* Al-doped monoclinic Hf0.75Zr0.25O2 (P21/c) with Al on 12.5% of cation sites and charge-compensating vacancies on 3.12% of O sites, zero external stress, random alloy modelled by one Hf21Zr7Al4O62 SQS: PBEsol (remark: not checked against measurements) min(a_pc, b_pc, c_pc) 5.089 Å, intermediate edge length of the pseudocubic cell 5.100 Å, max(a_pc, b_pc, c_pc) 5.295 Å
* O-deficient monoclinic Hf0.25Zr0.75O2 (P21/c) with 4.69% of O sites vacant and uncompensated, zero external stress, random alloy modelled by one Zr24Hf8O61 SQS: r²SCAN+rVV10 (remark: not checked against measurements) min(a_pc, b_pc, c_pc) 5.110 Å, intermediate edge length of the pseudocubic cell 5.223 Å, max(a_pc, b_pc, c_pc) 5.253 Å
* Lu/Nb-codoped ZrO2 in the antipolar Pbca phase, 3.12 cation% Lu and 3.12 cation% Nb, zero external stress, random alloy modelled by one Zr30LuNbO64 SQS: r2SCAN (remark: not checked against measurements) min(a_pc, b_pc, c_pc) 5.044 Å, intermediate edge length of the pseudocubic cell 5.099 Å, max(a_pc, b_pc, c_pc) 5.269 Å
* monoclinic (P21/c) ZrO2 with Ga on 6.25% of the cation sites and compensating vacancies on 1.56% of the O sites, clamped to the polar phase's (001) plane at 0% biaxial strain, in its own lowest orientation, one quasi-random Zr30Ga2O63 cell: r2SCAN (remark: not checked against measurements) min(a_pc, b_pc, c_pc) 5.062 Å, intermediate edge length of the pseudocubic cell 5.281 Å, max(a_pc, b_pc, c_pc) 5.314 Å
* t-phase HfO2 (space group P42/nmc) with 6.25 cation% Si, epitaxial constraint: polar phase (111), biaxial strain -2%, orientation of lowest energy for this phase, 1 SQS, Hf30Si2O64: r²SCAN+rVV10 (remark: not checked against measurements; the tetragonal cell is distorted, and is tetragonal only on average) min(a_pc, b_pc, c_pc) 5.031 Å, intermediate edge length of the pseudocubic cell 5.080 Å, max(a_pc, b_pc, c_pc) 5.209 Å
* Hf0.5Zr0.5O2 + 6.25 at.% Ce (cation basis), orthorhombic Pbca, antipolar, epitaxial constraint: polar phase (111), biaxial strain 0%, orientation of lowest energy for this phase, 1 SQS, Hf15Zr15Ce2O64: r²SCAN+rVV10 (remark: not checked against measurements) min(a_pc, b_pc, c_pc) 5.054 Å, intermediate edge length of the pseudocubic cell 5.090 Å, max(a_pc, b_pc, c_pc) 5.259 Å
* antipolar o-Hf0.5Zr0.5O2 (Pbca) with 6.25% Y cation substitution compensated by 1.56% vacancies on the O sublattice, zero external stress, random alloy modelled by one Hf15Zr15Y2O63 SQS: r²SCAN+rVV10 min(a_pc, b_pc, c_pc) 5.029 Å, intermediate edge length of the pseudocubic cell 5.094 Å, max(a_pc, b_pc, c_pc) 5.252 Å
* ZrO2 + 18.8 at.% Sn (cation basis), orthorhombic Pbca, antipolar, zero external stress, random alloy modelled by one Zr26Sn6O64 SQS: LDA (remark: not checked against measurements) min(a_pc, b_pc, c_pc) 4.986 Å, intermediate edge length of the pseudocubic cell 5.031 Å, max(a_pc, b_pc, c_pc) 5.202 Å
* vacancy-compensated Ga-doped Pca2₁ Hf0.5Zr0.5O2, Ga on 6.25% of cation sites and vacancies on 1.56% of O sites, epitaxial constraint: polar phase (001), biaxial strain -1%, orientation of lowest energy for this phase, 1 SQS, Hf15Zr15Ga2O63: PBEsol (remark: not checked against measurements) min(a_pc, b_pc, c_pc) 4.973 Å, intermediate edge length of the pseudocubic cell 5.086 Å, max(a_pc, b_pc, c_pc) 5.183 Å
* antipolar o-Hf0.5Zr0.5O2 (Pbca) with 6.25% Sc cation substitution compensated by 1.56% vacancies on the O sublattice, epitaxial constraint: polar phase (001), biaxial strain +3%, orientation of lowest energy for this phase, 1 SQS, Hf15Zr15Sc2O63: LDA (remark: not checked against measurements) min(a_pc, b_pc, c_pc) 4.847 Å, intermediate edge length of the pseudocubic cell 5.146 Å, max(a_pc, b_pc, c_pc) 5.343 Å
* Al-doped monoclinic HfO2 (P21/c) with Al on 6.25% of cation sites and charge-compensating vacancies on 1.56% of O sites, epitaxial constraint: polar phase (111), biaxial strain 0%, orientation of lowest energy for this phase, 1 SQS, Hf30Al2O63: LDA (remark: not checked against measurements; the monoclinic phase is strongly distorted) min(a_pc, b_pc, c_pc) 4.994 Å, intermediate edge length of the pseudocubic cell 5.081 Å, max(a_pc, b_pc, c_pc) 5.283 Å
* Mg-doped monoclinic ZrO2 (P21/c) with Mg on 3.12% of cation sites and charge-compensating vacancies on 1.56% of O sites, epitaxial constraint: polar phase (111), biaxial strain 0%, orientation of lowest energy for this phase, 1 SQS, Zr31MgO63: r2SCAN (remark: not checked against measurements; the monoclinic phase is strongly distorted) min(a_pc, b_pc, c_pc) 5.105 Å, intermediate edge length of the pseudocubic cell 5.202 Å, max(a_pc, b_pc, c_pc) 5.410 Å
* monoclinic HfO2 (P21/c), -1% biaxial strain relative to the polar phase's (001) plane, lowest-energy orientation for this phase: PBEsol (remark: not checked against measurements) min(a_pc, b_pc, c_pc) 4.968 Å, intermediate edge length of the pseudocubic cell 5.176 Å, max(a_pc, b_pc, c_pc) 5.301 Å
* Ca-doped tetragonal (P42/nmc) Hf0.5Zr0.5O2 with Ca on 6.25% of cation sites and compensating vacancies on 3.12% of O sites, epitaxial constraint: polar phase (111), biaxial strain -2%, orientation of lowest energy for this phase, 1 SQS, Hf15Zr15Ca2O62: LDA (remark: not checked against measurements; the tetragonal cell is distorted, and is tetragonal only on average) min(a_pc, b_pc, c_pc) 5.035 Å, intermediate edge length of the pseudocubic cell 5.055 Å, max(a_pc, b_pc, c_pc) 5.081 Å
* Ca-doped tetragonal (P42/nmc) ZrO2 with Ca on 3.12% of cation sites and compensating vacancies on 1.56% of O sites, epitaxial constraint: polar phase (001), biaxial strain -3%, orientation of lowest energy for this phase, 1 SQS, Zr31CaO63: PBEsol (remark: not checked against measurements) min(a_pc, b_pc, c_pc) 4.903 Å, intermediate edge length of the pseudocubic cell 5.101 Å, max(a_pc, b_pc, c_pc) 5.215 Å
* antipolar o-HfO2 (Pbca) with 6.25% Nd cation substitution compensated by 1.56% vacancies on the O sublattice, zero external stress, random alloy modelled by one Hf30Nd2O63 SQS: r2SCAN (remark: not checked against measurements) min(a_pc, b_pc, c_pc) 5.051 Å, intermediate edge length of the pseudocubic cell 5.100 Å, max(a_pc, b_pc, c_pc) 5.255 Å